DFT results

- CH<sub>2</sub>C(O)CCHC(a) → CHC(O)CCHC(a) + H(a) on the Ir(100) facet: harmonic transition-state theory on rev-vdW-DF2 (remark: this method missed its lab check on barriers) log10 k<sub>fwd</sub> (s⁻¹) at 200 °C 10.9, log10 k<sub>fwd</sub> (s⁻¹) at 300 °C 11.4, log10 k<sub>fwd</sub> (s⁻¹) at 400 °C 11.8, 300 °C reverse rate constant per site at unit coverages, log10(k/s⁻¹) 6.4
- ScF<sub>3</sub>(100) (6-fold coordinated site), top Sc atom (originally bonded to 6 F) carrying 2 CO, simulation cell with a 1.62 nm² cross-section parallel to the surface: r2SCAN+rVV10 (remark: a state may be metastable) Bader net atomic charge (NAC) of Sc 2.24 e, summed ligand Bader charge 0.06 e, Δz of the Sc atom (positive outward) -0.40 Å, smallest bond length linking the scandium atom to the surface 1.96 Å, number of unbroken bonds between the Sc atom and the surface 5
- polar orthorhombic (Pca21) HfO2 with In on 6.25% of the cation sites and compensating vacancies on 1.56% of the O sites, clamped to the polar phase's (111) plane at -2% biaxial strain, in its own lowest orientation, one quasi-random Hf30In2O63 cell: r2SCAN+rVV10 unit-cell volume per cation site 32.59 Å³, mean of the two in-plane normal stresses (positive in tension) -8.0 GPa
- the reaction Cu(CH3N(CH2)CH2CH(CH3)O)(dmap)* → Cu(dmap)* + CH3N(CH2)CH2CH(CH3)O* on Al/Cu-terminated θ-CuAl2(101), dmap: 1-dimethylamino-2-propoxide: r2SCAN+rVV10//rev-vdW-DF2 (remark: the same calculation in rev-vdW-DF2 missed its lab check; the surface itself rearranges; no saddle was found on the path; the top lies below the separated reactants or products) E<sub>a</sub> along the proposed path (from the adsorbed reactant) -0.14 eV
- the reaction Rh(acac)(cod)* → Rh(CH3C(O)CHC(CH2)O)(cod)* + H* on Rh(211) precovered with 11.2 H per nm², 1.78 nm² cell, acac: acetylacetonate, cod: 1,5-cyclooctadiene: harmonic transition-state theory on rev-vdW-DF2 (remark: this method missed its lab check on clean surfaces' barriers; any barrier to entering the layer is left out; may be too fast, as any rise to the separated fragments isn't counted) log10 of the reactive sticking probability at 300 °C, assuming no blocking by the layer 0.0
- wurtzite GaN [P63mc], Sc on Ga's site next to a vacancy of N, charge +2, spin 1/2, about Cs symmetry, nucleus: Ga with 4 N at 1.93 to 2.04 Å, 5.13 Å from the atom with the most spin: DFT-HSE06 (remark: rough, as it's sensitive to the k-mesh; the isotropic part lacks core polarization) Fermi contact term for ⁶⁹Ga 18.0 MHz, anisotropic part (A∥ − a<sub>iso</sub>)/2 of the ⁶⁹Ga hyperfine interaction 1.51 MHz
- bare Ge(100), with buckled dimers (p(2×2)), surface Ge atom (bonded to 3 Ge, and to N of the adsorbate; 0.4 Å below the adsorbate-free surface's top heavy atom) beside intact adsorbed SiMe3(NHSiMe3), coverage 0.78 per nm²: r2SCAN on r2SCAN+rVV10 geometries Bader charge on Ge in the ground state 0.24 e, Bader charge on Ge in the core-hole state, including the charge of the hole 0.03 e
- bixbyite indium oxide, chromium dopant on an indium site, C2 In site, q = 0, 3 unpaired spins, 1×10²⁰ defects/cm³: HSE06 (partly with r2SCAN force constants) + T-matrix and Boltzmann transport (remark: the same calculation in r2SCAN missed its lab check; leaves out scattering by the defect's spin or reorientation) mean phonon-defect scattering rate τ⁻¹ at a frequency of 0.5 THz 0.0076 ns⁻¹, mean phonon-defect scattering rate τ⁻¹ at a frequency of 1 THz 0.12 ns⁻¹, mean phonon-defect scattering rate τ⁻¹ at a frequency of 1.5 THz 0.61 ns⁻¹, mean phonon-defect scattering rate τ⁻¹ at a frequency of 2 THz 2.0 ns⁻¹, mean phonon-defect scattering rate τ⁻¹ at a frequency of 3 THz 15 ns⁻¹, mean phonon-defect scattering rate τ⁻¹ at a frequency of 4 THz 37 ns⁻¹